Calculated properties

- Ba2ZrTiO6 (space group Fm-3m): PBE+U volume 14 Å³/atom
- TaSiC<sub>2</sub> (space group R3m): r2SCAN meta-GGA density of states within about 0.2 eV of the Fermi level 0.363 states/eV per atom, mean Fermi velocity 3.774 10⁵ m/s